First-principles data

According to HSE06-D3(BJ)//r2SCAN+rVV10 with a CCSD(T) cluster correction, the reaction O-SiH3* + HCOOH → O-SiH2(O2CH)* + H2 (co-reactant's ligand exchange; following O-H* + SiH3(NiPr2) → O-SiH3* + HNiPr2; the grafted Si is bonded to one O of the surface) on (101)-oriented alpha-cristobalite SiO₂ with a silanol number of 4.9 OH/nm2 (all single silanols) (1.63 nm² surface cell) (remark: r2SCAN+rVV10 missed its lab check on barriers) has an E_act (adsorbed reactants → TS) of 1.54 eV, a transition state energy ETS referenced to the non-interacting reactants of 0.78 eV and a reverse energy barrier from the product state before desorption of 1.73 eV.
At the RPBE//r2SCAN+rVV10 level, the etch step (*Ge)3GeF + HCl(g) → (*Ge)2GeClF + *GeH (HCl breaking the Ge-Ge back bond) on (111) surface of germanium with one F atop every top-layer Ge atom (surface unit cell of 1.25 nm²) (remark: r2SCAN+rVV10 missed its lab check on barriers) shows an E(TS) − E(adsorbed state) of 1.73 eV, an apparent activation barrier relative to the separated reactants of 1.96 eV, a reverse activation energy of 1.03 eV and an overall energy barrier (largest energy rise from any state to any later state) of 1.96 eV.